Computed values

Crystal & Space group & System & Theory & Result \\
\hline
Y$_2$FeGaO$_6$ & No. 14 & - & r²SCAN+U & magnetic moment 0.0 μB/atom \\
strontium nickel molybdate & No. 87 & temperature: 300 & HSE & fractional four-phonon scattering rate Γ$_4$/Γ$_{tot}$ of heat-carrying phonons at 300 K from the HSE06 Boltzmann transport equation (BTE) 19.4 %; cutoff MFP giving half of the total lattice thermal conductivity at 300 K by the BTE with the HSE06 hybrid functional 2.3 nm \\